First-principles data

* Nb3Ru4Cu in I4/mmm, no. 139: r²SCAN density of states within about 0.4 eV of the Fermi level 0.443 states/eV per atom
* BaPdGa6 in P4/mmm, neutral Ga vacancy (next to 5 Ga), 32-atom cell: SOGGA11 density of states within about 0.4 eV of the Fermi level 0.378 states/eV per atom
* Co3NiO8 in R-3m, no. 166, neutral point defect v_O (next to 2 Co and 1 Ni), simulation box of 24 atoms: LDA density of states within about 0.4 eV of the Fermi level 0.792 states/eV per atom, spin polarisation near the Fermi level -20.09 %, net spin moment of the cell 2.62 μB, largest spin moment on one atom 0.571 μB
* CoCu5Sn6 in R-3, no. 148: GGA-PBEsol density of states within about 0.4 eV of the Fermi level 0.452 states/eV per atom, shear modulus (Hill average) 41.53 GPa, Young's modulus (Hill average) 109.5 GPa, elastic constant C11 141.0 GPa, elastic constant C12 93.61 GPa, elastic constant C13 65.99 GPa